amorphous InGaZnO4 (cooled at 270 K/ps), O atom (bonded to 2 In, 1 Ga and 1 Zn; to 1 In and 3 Zn without the defect; 2.76 Å from the defect) at an O vacancy holding one H (charge -1; as H on metal; the missing O was bonded to 1 In and 3 Zn; nearest metals In at 1.6 Å, In at 1.8 Å, Zn at 2.0 Å, Zn at 3.6 Å and In at 3.9 Å)
functional: LAK on r2SCAN geometries
remark: such values missed their lab check; a learned potential made the glass; metals trap two of the electrons, and in HSE06 such forms are almost never as stable as charge +1; includes a lasting rearrangement of the glass
nuclear quadrupole coupling constant C_Q of ¹⁷O: 2.87 MHz

amorphous indium gallium zinc oxide with an atomic ratio of In:Ga:Zn = 1:3:2, O atom (bonded to 3 Ga; 2.81 Å from the defect) at an O vacancy holding one H (charge -1; as H on metal; the missing O was bonded to 1 In and 2 Ga; nearest metals Ga at 1.8 Å, Ga at 2.0 Å, Ga at 2.8 Å, In at 3.0 Å and Zn at 3.3 Å)
functional: HSE06 on r2SCAN geometries
remark: such values missed their lab check; a learned potential made the glass; metals trap two of the electrons, and in HSE06 such forms are almost never as stable as charge +1; includes a lasting rearrangement of the glass
nuclear quadrupole coupling constant C_Q of ¹⁷O: 5.25 MHz

non-crystalline In-Zn oxide of metal composition In:Zn = 1:1, O atom (bonded to 3 In and 1 Zn; 3.83 Å from the defect) (the lower in coupling of 2 such) at an O vacancy (charge +2; the missing O was bonded to 4 In; nearest metals In at 1.8 Å, In at 2.3 Å, In at 2.7 Å, In at 2.7 Å and In at 3.4 Å)
functional: DFT (r2SCAN)
remark: such values missed their lab check; a learned potential made the glass; the structure isn't a minimum in HSE06; includes a lasting rearrangement of the glass
nuclear quadrupole coupling constant C_Q of ¹⁷O: -2.16 MHz
η (EFG): 0.83

amorphous indium gallium zinc oxide with an atomic ratio of In:Ga:Zn = 1:2:1, O atom (bonded to 1 In, 2 Ga and 1 Zn; 3.04 Å from the defect) at interstitial H (charge +1; as a hydroxyl; nearest metals Ga at 2.4 Å, Ga at 2.4 Å, Zn at 2.4 Å, Ga at 2.7 Å and Zn at 2.9 Å)
functional: DFT (r2SCAN)
remark: such values missed their lab check; a learned potential made the glass
nuclear quadrupole coupling constant C_Q of ¹⁷O: -1.77 MHz
η (EFG): 0.69

non-crystalline In-Ga oxide of metal composition In:Ga = 2:1, O atom (bonded to 2 In and 1 Ga; 3.74 Å from the defect) at an O vacancy (charge +2; the missing O was bonded to 1 In and 2 Ga; nearest metals Ga at 2.3 Å, Ga at 2.4 Å, In at 2.4 Å, Ga at 3.1 Å and Ga at 3.1 Å)
functional: HSE06 on r2SCAN geometries
remark: such values missed their lab check; a learned potential made the glass; the structure isn't a minimum in HSE06; includes a lasting rearrangement of the glass
nuclear quadrupole coupling constant C_Q of ¹⁷O: 3.24 MHz

amorphous Ga2O3, O atom (bonded to 3 Ga; 2.70 Å from the defect) at interstitial H (charge -1; as a hydroxyl; nearest metals Ga at 2.4 Å, Ga at 2.7 Å, Ga at 3.6 Å, Ga at 3.7 Å and Ga at 3.7 Å)
functional: DFT (r2SCAN)
remark: such values missed their lab check; a learned potential made the glass; metals trap two of the electrons, and in HSE06 such forms are almost never as stable as charge +1
nuclear quadrupole coupling constant C_Q of ¹⁷O: 3.47 MHz
η (EFG): 0.46

amorphous indium gallium zinc oxide with an atomic ratio of In:Ga:Zn = 4:2:3, O atom (of a hydroxyl; neighbours Zn at 2.01 Å (which has 4 O), Zn at 2.26 Å (5 O), In at 2.32 Å (6 O); H at 0.970 Å; 0.97 Å from the defect) at interstitial H (charge -1; as a hydroxyl; nearest metals Zn at 2.3 Å, Zn at 2.5 Å, Zn at 2.7 Å, In at 2.7 Å and In at 2.8 Å)
functional: DFT (r2SCAN)
remark: such values missed their lab check; a learned potential made the glass; it may ionize in a larger cell; metals trap two of the electrons, and in HSE06 such forms are almost never as stable as charge +1
nuclear quadrupole coupling constant C_Q of ¹⁷O: -6.32 MHz
η (EFG): 0.70

amorphous indium gallium zinc oxide with an atomic ratio of In:Ga:Zn = 2:1:1, O atom (bonded to 1 In and 3 Zn; 3.12 Å from the defect) at an O vacancy (charge 0; the missing O was bonded to 1 In, 1 Ga and 2 Zn; nearest metals In at 1.5 Å, Ga at 1.8 Å, Zn at 1.8 Å, Zn at 2.8 Å and Ga at 3.7 Å)
functional: DFT (r2SCAN)
remark: such values missed their lab check; a learned potential made the glass
nuclear quadrupole coupling constant C_Q of ¹⁷O: 2.00 MHz
η (EFG): 0.64

amorphous indium gallium zinc oxide with an atomic ratio of In:Ga:Zn = 3:1:2, O atom (bonded to 2 Ga and 1 Zn at 1.81 to 1.91 Å), melt-quench model no. 4, without defects
functional: HSE06 on r2SCAN geometries
remark: such values missed their lab check; a learned potential made the glass
nuclear quadrupole coupling constant C_Q of ¹⁷O: 2.57 MHz

amorphous indium gallium zinc oxide with an atomic ratio of In:Ga:Zn = 1:1:2, O atom (bonded to 1 In, 1 Ga and 1 Zn; 3.76 Å from the defect) at an O vacancy holding two H (charge 0; as two H on metals; the missing O was bonded to 2 In and 2 Zn; nearest metals Zn at 2.1 Å, Zn at 2.2 Å, In at 2.2 Å, In at 2.5 Å and Zn at 3.5 Å)
functional: LAK on r2SCAN geometries
remark: such values missed their lab check; a learned potential made the glass
nuclear quadrupole coupling constant C_Q of ¹⁷O: 5.35 MHz

amorphous In2O3, O atom (bonded to 3 In at 2.09 to 2.21 Å), defect-free, quenched sample 3
functional: LAK on r2SCAN geometries
remark: such values missed their lab check; a learned potential made the glass
nuclear quadrupole coupling constant C_Q of ¹⁷O: 6.05 MHz

amorphous indium gallium zinc oxide with an atomic ratio of In:Ga:Zn = 2:1:2, O atom (bonded to 1 In and 2 Ga; to 1 In and 3 Ga without the defect; 3.56 Å from the defect) at interstitial H (charge +1; as a hydroxyl; nearest metals Zn at 2.4 Å, In at 2.5 Å, Ga at 2.5 Å, Ga at 2.5 Å and Zn at 2.6 Å)
functional: LAK on r2SCAN geometries
remark: such values missed their lab check; a learned potential made the glass; the sign means little, as η is near 1
nuclear quadrupole coupling constant C_Q of ¹⁷O: -3.73 MHz